Ag2 Cu3 Pt1 (P-3m1, trigonal) | EAM (force field) | shear modulus (Hill average): 40.19 GPa | Young's modulus (Hill average): 108.7 GPa | elastic constant C11: 199.0 GPa | elastic constant C12: 100.6 GPa | elastic constant C13: 75.42 GPa | elastic constant C33: 200.0 GPa